Formula	Symmetry	Functional	Atomic volume [Å^3/atom]
OsRuAl4	C2/m	PBE	14.1